First-principles data

Formula; Space group; Functional; Remark; Result
NiGeO3; R-3; Boltzmann equation in the hybrid HSE06; without scattering by spins; "lattice thermal conductivity anisotropy κ_max/κ_min at room temperature (HSE06) 1.1; κ_L along the lowest-κ_L direction (HSE06, 300 K) 15.58 W/mK; average κ_L at room temperature (HSE06, BTE) 16.94 W/mK"
trigonal AlLiSi7As2; #164; Boltzmann equation in the hybrid HSE06; "without scattering by electrons; metallic, and in good metals electrons carry most of the heat; the lattice part leaves out scattering by electrons, so may be too high"; "lattice thermal conductivity anisotropy κ_max/κ_min at room temperature (HSE06) 9.3; κ_L along the lowest-κ_L direction (HSE06, 300 K) 3.42 W/mK; average κ_L at room temperature (HSE06, BTE) 22.24 W/mK"
monoclinic Co3YO6; #15; Boltzmann equation in the hybrid HSE06; -; "lattice thermal conductivity anisotropy κ_max/κ_min at room temperature (HSE06) 3.2; κ_L along the lowest-κ_L direction (HSE06, 300 K) 12.92 W/mK; mean fractional phonon linewidth ⟨Γ/ω⟩ at room temperature from HSE06 0.5 %; average κ_L at room temperature (HSE06, BTE) 31.09 W/mK"